Computed values

- amorphous Ga-Zn oxide (Ga:Zn = 1:1), Zn atom (with a share of the trapped electrons; neighbours O at 1.96, 2.01 and 2.21 Å; nearest metal Ga at 2.38 Å; 1.82 Å from the defect) at an O vacancy with one H 4.0 Å away (charge -1; as H on metal; the missing O was bonded to 2 Ga and 2 Zn; the metals nearest to the vacant site are Ga at 1.3 Å, Zn at 1.8 Å, Zn at 2.1 Å, Zn at 3.2 Å and Zn at 3.4 Å): r2SCAN (remark: such values missed their lab check; a learned potential made the glass; metals trap two of the electrons) quadrupole coupling C_Q of ⁶⁷Zn 20.8 MHz, field-gradient asymmetry η 0.71
- Zn-Ti co-doped h-BN-like AlN (16.7% Zn, 16.7% Ti of cation sites), constrained to be planar, clamped to the wurtzite phase's (0001) plane at 0% biaxial strain, one quasi-random Al32Zn8Ti8N48 cell: PBEsol (remark: not checked against measurements) lattice constant a 3.168 Å, lattice constant c 4.505 Å
- amorphous form of InGaZnO4, In atom (bonded to 4 O and 1 H; to 5 O without the defect; 1.77 Å from the defect) at an O vacancy with one H 2.7 Å away (charge -1; as H on metal; the missing O was bonded to 1 In and 2 Zn; the metals nearest to the vacant site are Zn at 1.2 Å, Zn at 1.8 Å, In at 2.3 Å, Ga at 2.9 Å and Ga at 2.9 Å): HSE06 on r2SCAN geometries (remark: such values missed their lab check, which had only other elements; a learned potential made the glass; metals trap two of the electrons, and in HSE06 such forms are almost never as stable as charge +1) quadrupole coupling C_Q of ¹¹⁵In -377 MHz
- the gas-phase protolysis Ta(CH3O)3(OH)2 + H2O → Ta(CH3O)2(OH)3 + CH3OH: r2SCAN-D4//ωB97X-D3(BJ) (remark: the same calculation in ωB97M-V missed its lab check on transition metals' reaction enthalpies) reaction enthalpy at 298 K 9.0 kJ/mol
- amorphous In-Ga-Zn oxide (In:Ga:Zn = 4:1:1), In atom (bonded to 6 O; 3.63 Å from the defect) at an O vacancy (charge 0; the missing O was bonded to 4 In; nearest metals In at 1.6 Å, In at 1.9 Å, In at 2.0 Å, In at 2.7 Å and In at 3.6 Å): HSE06 on r2SCAN geometries (remark: such values missed their lab check, which had only other elements; a learned potential made the glass) quadrupole coupling C_Q of ¹¹⁵In -253 MHz
- H2O2(ads) → OOH(ads) + H(ads) on Mo(110) at a CH2CHCH2 precoverage of 2.7 nm⁻², 1.12 nm² cell: rev-vdW-DF2 (remark: this method missed its lab check on clean surfaces' barriers; only an estimate, as no saddle converged; a reactant or product has no intact minimum; the clean surface's value is doubtful) energy of the transition state less that on the clean surface, both relative to the gas 0.35 eV
- bare a-Al2O3, C atom (bonded to 3 H and O) of intact adsorbed MeOH, coverage 0.90 per nm²: HSE06 ΔSCF on r2SCAN+rVV10 geometries (remark: one small patch, and a learned potential made the glass; at best metastable, as a reacted form is lower) core-level C 1s binding energy (from the vacuum level of the adsorbate-free surface, calibrated to one measured line) 293.68 eV
- B- and P-doped silica glass with B:P:Si = 3:2:14 (simulated as Si28B6P4O75), reaction P-O + H2S → P-SH + H-O of one molecule with one P-O bond, at one 1.58 Å bond picked for a low transition state, with the attacked P bonded to 4 O, and the leaving O to 1 P and 1 Si at an angle of 131° to the bond: PBE0-D3(BJ) on r2SCAN+rVV10 geometries (remark: the same calculation in r2SCAN+rVV10 missed its lab check on reaction energies; the glass is a bond-switching model) reaction energy (from the free gas and the empty glass, negative if favourable) -0.05 eV